## H-passivated 2×1 Si(100) surface with each dimer atom capped by a single H, recoil ejection of SiH from the surface, kick 25° from the outward normal at a random open azimuth to the group SiH as a whole, which has 3 Si-Si bonds to the surface and whose Si lies 1.39 Å below the highest atom, 1.18 nm² cell at 0 K, one trajectory after a recoil of 9.44 eV
r2SCAN molecular dynamics results
SiH height at 124.85 fs relative to its initial position: 3.51 Å
SiH height at 175.49 fs relative to its initial position: 4.00 Å
SiH height at 232.69 fs relative to its initial position: 4.51 Å